| Compound | Space group | System | Method | Remark | Result |
|---|---|---|---|---|---|
| trigonal Ba3Sc2TaO9 | P-3m1 | neutral point defect Ta_i, 30-atom simulation cell | r2SCAN meta-GGA | - | largest shift of a host atom 0.990 Å |
| tetragonal BaFeP | P4/nmm | - | MACE-MPA-0 (machine-learned potential) | - | volume 25.1 Å³ per atom |
| rhombohedral NiGaSi2O6 | R3 | - | r2SCAN meta-GGA | - | energy of formation -2.14 eV per atom |
| Sc2In3GaN6 | C2/m | neutral In-on-Sc antisite, 36-atom cell | r2SCAN meta-GGA | - | mean outward shift of the defect site's first shell of neighbours 0.035 Å |
| cubic Hf4Co7Si6 | Im-3m | point defect Al_Co (6-fold site), 1 out of 14 | v2-sregTM | - | density of states within about 0.4 eV of the Fermi level 0.588 states/eV per atom |
| orthorhombic TaNb2ReS8 | Imm2 | point defect P_S (site 3 of 4), 1 out of 16 | rev-vdW-DF2 | - | density of states within about 0.4 eV of the Fermi level 0.406 states/eV per atom |
| trigonal BaSrPt | P3m1 | (11-20) slab, 11.0-Å-thick slab | r2SCAN meta-GGA | - | work function 2.42 eV |
| monoclinic SrLa2InN | P2/m | point defect Ge_In, 1 out of 6 | HISS | - | density of states within about 0.4 eV of the Fermi level 0.254 states/eV per atom |
| kesterite-type Cu2ZnSnSe4 | - | point defect Ge_Sn, 1 out of 4 | vdW-DF-cx | doubtful: the k-points may have missed a band edge, or a crossing of bands | theoretical gap between filled and empty levels 0.051 eV |
| rhombohedral IrNiSi4 | R-3m | point defect Sb_Si (4-fold site), 1 out of 16 | DFT (PBEsol) | - | density of states within about 0.4 eV of the Fermi level 0.267 states/eV per atom |
| trigonal RuAl6Si2 | P31m | - | r²SCAN+SOC | - | density of states within about 0.4 eV of the Fermi level 0.281 states/eV per atom |
| tetragonal IrCo4Al5 | P4/mmm | (110) slab, 4.1-Å-thick slab | r2SCAN meta-GGA | - | mean distance to the nearest neighbour 2.438 Å; distance between the film's outermost nuclei 2.185 Å; shortest distance between two atoms 2.416 Å |
| tetragonal PdAl5 | I4/mcm | neutral point defect V_Al (10-fold site), Al-rich limit, 48-atom supercell | DFT (PBEsol) | - | defect formation energy 0.78 eV |
| HgBiAs | P3m1 | - | r2SCAN meta-GGA | - | lattice constant a 4.139 Å; lattice constant c 5.919 Å |
| cubic VWMoRu | F-43m | point defect Cr_V, 1 out of 8 | DFT (PBEsol) | - | density of states within about 0.4 eV of the Fermi level 0.984 states/eV per atom; spin polarisation near the Fermi level 7.73 %; net spin moment of the cell 2.467 μB; largest spin moment on one atom 2.048 μB |
| TaNb3O10 | P1 | neutral O vacancy (site 10 of 10), 28-atom cell | HSE06 hybrid DFT | - | theoretical widest gap near the Fermi level 2.171 eV; theoretical gap between filled and empty levels 1.215 eV |